Simulation summary

compound & space group & case & functional & net spin magnetisation per cell [Bohr magnetons] & maximum local spin moment [Bohr magnetons] \\
\hline
Rb2PdN2O4Cl2 & Cmce, orthorhombic & Cu_{i}[0], 44-atom cell & r2SCAN+D3(BJ) & 1 & 0.260 \\